{"compound": "cubic IrSb", "space_group": "No. 216", "method": "DFT-LDA", "electronic DOS in a window of about ±0.2 eV centered on the Fermi energy [states/eV per atom]": 0.565, "mean Fermi velocity ⟨vF⟩ [10⁵ m/s]": 7.618, "relative energy vs. the P63/mmc polymorph [meV/atom]": 517.1}
{"compound": "trigonal Al₅Ni₄Co", "space_group": "No. 156", "method": "DFT-LDA", "electronic DOS in a window of about ±0.2 eV centered on the Fermi energy [states/eV per atom]": 0.686, "spin polarization P close to the Fermi level [%]": -20.93, "maximum atom-resolved spin moment [Bohr magnetons]": 0.891}
{"compound": "LaFeO3", "space_group": "Pm-3m", "method": "r²SCAN", "electronic DOS in a window of about ±0.2 eV centered on the Fermi energy [states/eV per atom]": 0.299, "spin polarization P close to the Fermi level [%]": -34.35, "maximum atom-resolved spin moment [Bohr magnetons]": 3.721, "observed": "LaFeO3 (Pnma): ordered moment = 4.6 μB (for Fe)"}
{"compound": "SrNiMnGe2", "space_group": "I-4m2", "method": "WC", "electronic DOS in a window of about ±0.2 eV centered on the Fermi energy [states/eV per atom]": 0.602, "spin polarization P close to the Fermi level [%]": 14.02, "maximum atom-resolved spin moment [Bohr magnetons]": 2.845}
{"compound": "Zr2MoAu", "space_group": "P4/mmm", "method": "AM05", "electronic DOS in a window of about ±0.2 eV centered on the Fermi energy [states/eV per atom]": 0.772, "mean Fermi velocity ⟨vF⟩ [10⁵ m/s]": 4.045}
{"compound": "monoclinic Ba₄SiF₄", "space_group": "No. 12", "method": "DFT-LDA", "electronic DOS in a window of about ±0.2 eV centered on the Fermi energy [states/eV per atom]": 0.220}
{"compound": "orthorhombic Co₂WHf₃Ge₃", "space_group": "No. 38", "method": "r²SCAN", "electronic DOS in a window of about ±0.2 eV centered on the Fermi energy [states/eV per atom]": 0.504, "VRH shear modulus G [GPa]": 97.32, "Young's modulus E in the Hill approximation [GPa]": 248.6, "isotropic Poisson ratio (VRH)": 0.277, "speed of sound (longitudinal, polycrystalline) [km/s]": 5.037, "speed of sound (shear waves, polycrystal) [km/s]": 2.796}
{"compound": "rhombohedral AuCd₆", "space_group": "No. 148", "method": "r2SCAN-L", "electronic DOS in a window of about ±0.2 eV centered on the Fermi energy [states/eV per atom]": 0.294}
{"compound": "tetragonal Ta₂Ge", "space_group": "No. 140", "method": "GGA-PBEsol", "electronic DOS in a window of about ±0.2 eV centered on the Fermi energy [states/eV per atom]": 0.585}
{"compound": "tetragonal Al₄NiCuRu₂", "space_group": "No. 99", "method": "GGA-PBEsol", "electronic DOS in a window of about ±0.2 eV centered on the Fermi energy [states/eV per atom]": 0.555, "VRH shear modulus G [GPa]": 79.12, "Young's modulus E in the Hill approximation [GPa]": 206.8, "elastic stiffness c11 [GPa]": 262.6, "elastic stiffness c12 [GPa]": 117.8, "elastic stiffness c13 [GPa]": 158.4}
{"compound": "Ti2Rh2In", "space_group": "P4/mbm", "system": "on the lattice of Ti2Co2In", "method": "TASK", "electronic DOS in a window of about ±0.2 eV centered on the Fermi energy [states/eV per atom]": 0.565}
{"compound": "hcp La", "space_group": "P63/mmc", "method": "r²SCAN", "electronic DOS in a window of about ±0.2 eV centered on the Fermi energy [states/eV per atom]": 1.911, "mean Fermi velocity ⟨vF⟩ [10⁵ m/s]": 3.550, "VRH shear modulus G [GPa]": 10.53, "Young's modulus E in the Hill approximation [GPa]": 27.64, "elastic stiffness c11 [GPa]": 40.62, "elastic stiffness c12 [GPa]": 14.47, "observed": "La (dhcp, P63/mmc): shear modulus = 14.9 GPa; La (α, dhcp, P63/mmc): Young's modulus = 36.6 GPa"}